First-principles data

Q: What does r2SCAN+rVV10 give for the reaction O-H* + Ru(EtCp)2 → O-Ru(EtCp)* + EtCpH (Ru(EtCp)2 = bis(ethylcyclopentadienyl)ruthenium) on hydroxylated ($\bar{1}$11) surface of monoclinic HfO$_{2}$ with terminal and bridging OH coverages of 2.3 and 2.3 nm⁻², respectively (slab cell with a surface area of 1.31 nm²) (remark: this method missed its lab check on barriers)?
A: The activation barrier (from the adsorbed state) is 2.06 eV and the transition-state energy (relative to the separated reactants) is 0.92 eV.